Calculated properties

sellaite (magnesium fluoride), Fe substituting for Mg (Fe(Mg))
functional: hybrid DFT (HSE06)
remark: less sure for a partly filled d or f shell; the host's gap may be too narrow; this method missed its lab check
transition level above valence band (+1/0): 4.28 eV
transition level below conduction band (+1/0): 5.18 eV
transition level above valence band (0/-1): 9.14 eV
transition level below conduction band (0/-1): 0.33 eV

excess Bi atom in non-crystalline Si₃N₄, energetically preferred site of each cell, arithmetic mean over cells
functional: HSE06 on r2SCAN geometries
remark: not checked against measurements; a learned potential made the glass; the guest binds to a flaw of the glass in some cells
transition level above valence band (+3/+2): 1.51 eV
transition level above valence band (+2/+1): 1.74 eV
transition level above valence band (+1/-1): 2.54 eV

HfZrO4 [P-1], Cu on Hf's site, an ordered alloy
functional: r2SCAN with HSE06 band edges
remark: less sure for a partly filled d or f shell; the carriers may be the host's own; a charge may not be stable; the host's gap may be too narrow; this method missed its lab check
transition level above valence band (+3/+1): 0.36 eV
transition level below conduction band (+3/+1): 5.02 eV

GaAl₇N₈ [Cm], Ni in an interstitial position (Niᵢ), ordered phase of the alloy
functional: G0W0 from r2SCAN + r2SCAN relaxation energies
remark: a lower state may be missing; less sure for a partly filled d or f shell; the host's gap may be too narrow; not converged with the cell's size; not checked against measurements
transition level above valence band (+1/0): 2.97 eV

beta-silicon nitride [P6₃/m], Cr substituting for Si (Cr(Si)), total magnetic moment 2 μB for q = 0 and 3 μB for q = -1
functional: HISS
remark: this method missed its lab check
transition level above valence band (0/-1): 2.67 eV
transition level below conduction band (0/-1): 3.95 eV

α-gallium nitride, C in an interstitial position (Cᵢ)
functional: r2SCAN with HSE06 band edges
remark: a lower state may be missing; the host's gap may be too narrow
transition level above valence band (+2/+1): 1.46 eV
transition level below conduction band (+2/+1): 1.75 eV
transition level above valence band (+1/0): 2.32 eV
transition level below conduction band (+1/0): 0.90 eV
transition level above valence band (0/-1): 3.00 eV
transition level below conduction band (0/-1): 0.21 eV

Si2ON2 [Cmc21], interstitial Co
functional: DD-RSH-CAM
remark: a lower state may be missing; less sure for a partly filled d or f shell; a charge may not be stable; the carriers may be the host's own; the host's gap may be too wide; this method missed its lab check
transition level above valence band (+3/+2): 0.22 eV
transition level below conduction band (+3/+2): 7.89 eV
transition level above valence band (-2/-3): 7.73 eV
transition level below conduction band (-2/-3): 0.37 eV

monoclinic zirconia, Rh substituting for Zr (Rh(Zr)), total magnetic moment 1 μB for q = -2 and 0 μB for q = -3
functional: hybrid DFT (HSE06)
remark: one charge is never the lowest (negative U)
transition level above valence band (-2/-3): 4.00 eV
transition level below conduction band (-2/-3): 1.29 eV

monoclinic hafnium oxide [P2₁/c], Na substituting for Hf (Na(Hf)), total magnetic moment 2 μB for q = +1 and 1 μB for q = 0
functional: hybrid DFT (HSE06)
remark: the same atoms are lower as another defect
transition level above valence band (+1/0): 0.62 eV
transition level below conduction band (+1/0): 5.10 eV

alpha-quartz SiO2 [P3221], B on Si's site next to B on Si's site, in its lowest form at each charge
functional: DFT (r2SCAN)
remark: the pair may not be bound; not checked against measurements
transition level above valence band (-1/-2): 3.09 eV
pressure coefficient of the transition level's height above the valence band (-1/-2): -13 meV/GPa
pressure coefficient of the transition level's depth below the conduction band (-1/-2): 106 meV/GPa

zinc-blende indium antimonide [F-43m], Ru substituting for In (Ru(In))
functional: hybrid DFT (HSE06)
remark: an unsure finite-size correction; spin-orbit coupling matters here, and is left out; less sure for a partly filled d or f shell; this method missed its lab check
transition level above valence band (+1/0): 0.20 eV
transition level below conduction band (+1/0): 0.16 eV

silicon-I, defect pair of substitutional Ag and H in an interstitial position (Ag(Si)–Hᵢ), total magnetic moment 2 μB for q = 0 and 1 μB for q = -1
functional: HISS
remark: the spin is unsure; this method missed its lab check
transition level above valence band (0/-1): 0.96 eV
transition level below conduction band (0/-1): 0.46 eV